DFT results

formula  space group  theory  CIE 1976 lightness  a* coordinate in CIELAB color space  CIELAB b*  metric chroma C*_ab
Co2Pd  #227  r2SCAN meta-GGA  81  -1  0.00  1
La3Ag2Au  #65  r2SCAN meta-GGA  80  -8  9  12